[RPBE] Ge adatom on Co(0001): d_min(adatom–Co) at the lowest-energy adsorption site = 2.40 angstrom, vertical distance above the outermost atom of the clean surface, at the minimum-energy site = 1.93 angstrom, net atomic charge from Bader analysis at the most stable site = 0.13 e, size of the adatom's Hirshfeld spin moment at its lowest-energy binding site = 0.21 Bohr magnetons, ΔE(hcp − fcc) = -0.009 eV